Computed values

Formula & Symmetry & Case & Functional & Remark & Energy relative to the P3m1 order [meV/atom] \\
\hline
W$_{2}$S$_{3}$Se & P$\bar{3}$m1 & - & GFN1-xTB (tight binding) & doubtful: it relaxed to a cell whose proportions differ from the given one's by over 8% & 4.253 \\
Mo$_{2}$S$_{3}$Se & P$\bar{3}$m1 & ordered P$\bar{3}$m1 structure with 5% unlike-atom pairs & MACE-MPA-0+D3(BJ) (machine-learned potential) & - & 2.254 \\
Mo$_{2}$SSe$_{3}$ & P$\bar{6}$m2 & - & PET-OMat-S+D3(BJ) (machine-learned potential) & - & 2.318 \\
MoSSe & P-3m1 & - & DFT-LDA & doubtful: it includes the strain energy of another functional's geometry & 3.363 \\